First-principles data

[GGA-PBEsol] migration of Mo along a Σ3 [1-10](112) symmetric tilt grain boundary in fcc-Rh (remark: the same calculation in r2SCAN missed its lab check): energy change on segregation from the lowest-energy site in bulk Rh (negative if energetically favourable) = -0.07 eV